With rev-vdW-DF2//r2SCAN+rVV10, we obtain for the etch step (*O)3Si(CF3) + HF(g) + H2O(g) → (*O)2SiF(CF3) + *OH + H2O(g) (HF breaking the Si-O back bond, with H2O as the proton's relay) on α-cristobalite SiO2(101) with 4.9 single silanols per nm² (1.63 nm² cell) (remark: r2SCAN+rVV10 missed its lab check on barriers; a lower path may exist; the product is barely a minimum; the saddle may be that of another motion) a reverse barrier from the adsorbed products of 0.02 eV.
With rev-vdW-DF2//r2SCAN+rVV10, we obtain for the etch step (*Ge)SiF3 + HF(g) → *GeH + SiF4(g) (HF breaking the last Si-Ge back bond; once the site has reacted with 2 F2; Ge in place of two of the site's Si neighbours) on silicon (100)-(2×1) with a single fluorine on each dimer atom (1.18 nm^2 surface supercell) (remark: r2SCAN+rVV10 missed its lab check on barriers; a barrierless path may exist; a higher saddle may lie on the way; a lower path may exist; other bonds change too; the saddle covers only a later part of the step; the saddle covers only part of the step) a reverse barrier from the adsorbed products of 1.76 eV.
Calculations on an undercoordinated Si atom with three O neighbours near the interface of 4H-SiC/SiO$_2$ on the polar faces of the 4H-SiC (4.6 Å into the amorphous SiO2 from interface 1, the Si face, (0001), of 4H-SiC against SiO2, total charge 0, reaction: Si• + NH3 → Si-NH2 + H) with r2SCAN (remark: one path at one site in one model; the bonds that change differ from those named; not checked against measurements) yield an E$_a$,rev of 0.43 eV.
With HISS, we obtain for a Si dangling bond (backed by three Si, a centre of the Pb family) near the interface of SiO2 on Si(110) (0.7 Å into the Si from interface 2, total charge 0, reaction: Si• + HF → Si-F + H) (remark: one path at one site in one model; the released atom ends up bonded, not free; an end point may not be fully relaxed; more than one step, with one saddle converged; not checked against measurements) an E$_a$,rev of 1.13 eV.
Calculations on the AsGaIn≡As• defect near the interface of Al$_2$O$_3$ on As-ended In$_{0.5}$Ga$_{0.5}$As(001) (1.4 Å into the In0.5Ga0.5As from interface 2, the lower As-terminated (001) face of In0.5Ga0.5As against Al2O3, total charge 0, reaction: among the atoms of As• + H2O, a step that breaks O-H and forms As-H) with r2SCAN+rVV10 (remark: one path at one site in one model; a more direct path may be much lower; not checked against measurements) yield an E$_a$,rev of 0.31 eV.
Calculations on the etch step (*N)3Si(NH2) + HF(g) + HF(g) → (*N)2SiF(NH2) + *NH + HF(g) (HF breaking the Si-N back bond, with a second HF as the proton's relay) on β-Si$_3$N$_4$(10$\bar{1}$0) with a mixed termination of 4.5 NH$_2$ nm⁻² and 4.5 NH nm⁻² (supercell cross-section 1.32 nm²) with HSE06-D3(BJ)//r2SCAN+rVV10 (remark: r2SCAN+rVV10 missed its lab check on barriers; a higher saddle may lie on the way; a lower path may exist; the saddle covers only a later part of the step; the saddle covers only part of the step) yield a reverse barrier from the adsorbed products of 1.47 eV.
With HSE06, we obtain for missing O atom near the interface of amorphous SiO$_2$ with amorphous InGaZnO$_4$, atomistic model 2 (1.2 Å into the amorphous InGaZnO4 from interface 1, total charge +2, reaction: H in the O vacancy + H on a nearby anion → the vacancy + H2) (remark: one path at one site in one model; not checked against measurements) an E$_a$,rev of 0.16 eV.
Calculations on the etch step (*Ge)3GeCl + H(g) → (*Ge)2GeHCl + *Ge• (H• breaking the Ge-Ge back bond) on Ge(111) covered by 1 ML Cl (one per top Ge atom) (1.25 nm^2 surface supercell) with HSE06-D3(BJ)//r2SCAN+rVV10 with a ωB97M-V cluster correction (remark: r2SCAN+rVV10 missed its lab check on barriers; its electronic state is in doubt; semilocal DFT tends to lower or remove radicals' barriers; the saddle may be that of another motion) yield a reverse reaction barrier of 0.91 eV.